- Hf-Pt-Au-Zn compound HfPtAuZn (space group F-43m): r²SCAN bulk modulus 171 GPa
- nickel rhodium indium boride Ni2RhInB (space group P4/mmm): r²SCAN bulk modulus 193 GPa
- La3YNi2 (space group C2/m): r²SCAN bulk modulus 34 GPa
- La6Ge3I5 (space group C2/m): r²SCAN+rVV10 bulk modulus 32 GPa
- LiCdPO4 (space group Pna2_1): r²SCAN bulk modulus 78 GPa
- La-Au-Al compound LaAu3Al7 (space group R-3c): r²SCAN bulk modulus 107 GPa
- strontium magnesium silicide SrMgSi2 (space group Pnma): r²SCAN bulk modulus 57 GPa
- LaAgPb (space group P63mc): r²SCAN bulk modulus 63 GPa